rev-vdW-DF2 gives CaO2Sn (#99) a crystal density of 4.521 g/cm3, a mean nearest-neighbour distance of 2.216 angstrom, a unit-cell parameter a of 3.971 angstrom, a c-axis length of 4.443 angstrom and an average of the 4 shortest interatomic distances from the Ca site of 2.263 angstrom.